N on Ge's site with added H near the interface of pseudomorphic Si0.5Ge0.5 on Si(001), at a depth of 3.1 Å in the Si0.5Ge0.5 from interface 1 by HISS (remark: one site in one model; not checked against measurements) => binding energy (positive if bound) relative to a free H atom (charge -1 before and after) 2.56 eV, binding energy (positive if bound) relative to a free H atom (Fermi level at the CBM of Si0.5Ge0.5) 2.56 eV
C on O's site with added H near the interface of amorphous Al2O3 on β-Ga2O3(-201), 0.8 Å into the β-Ga2O3 from interface 1 by hybrid DFT (HSE06) (remark: one site in one model; not checked against measurements) => binding energy (positive if bound) relative to a free H atom (charge 0 before and after) 2.25 eV, binding energy (positive if bound) relative to a free H atom (charge -1 before and after) 3.66 eV, binding energy (positive if bound) relative to a free H atom (Fermi level at the CBM of β-Ga2O3) 3.66 eV